Simulation summary

[DFT-r2SCAN] (101) Mg3Zr4 surface in I4/mmm, 9.1 Å thick film: mean distance to the nearest neighbour = 3.002 Å, distance between the film's outermost nuclei = 8.359 Å, shortest distance between two atoms = 2.917 Å
[BEEF-vdW] (10-10) BiCs2I6In surface in R-3, 5.1 Å thick film: computed smallest direct gap = 1.145 eV
[HSE12s] MgMoPt6 in P4/mmm, neutral molybdenum-on-platinum antisite (Mo_Pt) (next to 4 Mg and 8 Pt), periodic cell with 32 atoms: density of states within about 0.4 eV of the Fermi level = 0.541 states/eV per atom
[DFT-HSE06] Cl2PtTe in P-1, nanosheet, 1L: computed band gap = 2.3 eV